{"formula": "Ra2NH", "sg": "No. 164", "xc": "r2SCAN+rVV10", "average QTAIM charge of Ra [e]": 1.30, "average QTAIM charge of N [e]": -1.83, "average QTAIM charge of H [e]": -0.76}
{"formula": "MoMnSr2O6", "sg": "No. 14", "xc": "r2SCAN+U", "magnetic moment [μB per atom]": 0.00}